According to phonons alone in PBEsol, with the spins held in order, at 300 K, MnNiAs (Pnma) (remark: relaxed again to a b axis 8% shorter than its try's) has a mean free path of conduction electrons at 300 K limited by lattice vibrations alone of 9.9 nm and a phonon contribution to the electrical resistivity at 300 K of 29.17 micro-ohm cm.
According to phonons alone in PBEsol, with the spins held in order, at 300 K, FeIr₈ (I4/mmm) has a mean free path of conduction electrons at 300 K limited by lattice vibrations alone of 5.7 nm and a phonon contribution to the electrical resistivity at 300 K of 13.66 micro-ohm cm.
According to phonons alone in PBEsol, with the spins held in order, at 300 K, Mn3CoB4 (Amm2) has a mean free path of conduction electrons at 300 K limited by lattice vibrations alone of 3.4 nm and a phonon contribution to the electrical resistivity at 300 K of 44.39 micro-ohm cm.
At the phonons alone in PBEsol, with the spins held in order, at 300 K level, MnFeNi₆ (I4/mmm) shows a mean free path of conduction electrons at 300 K limited by lattice vibrations alone of 42.6 nm and a phonon contribution to the electrical resistivity at 300 K of 3.63 micro-ohm cm.